{"formula": "WSSe", "case": "atomically thin sheet, uniaxial strain of +0.75% parallel to the shortest primitive vector", "xc": "WC", "remark": "doubtful", "IP [eV]": 5.1}
{"formula": "AuFeTe2", "sg": "Cm", "xc": "GGA-PBEsol", "formation energy from the elements [eV per atom]": 0.2}